First-principles data

We ran PET-OMat-S (machine-learned potential) on V substituting for Mn in MnFePtNi5 in Pmmm (1 in 4) and found that its substitution energy is -0.33 eV.